Simulation summary

According to r2SCAN, simple cubic barium bismuthate (310) (remark: perhaps lowered by a distortion) has a surface energy of 0.55 J/m².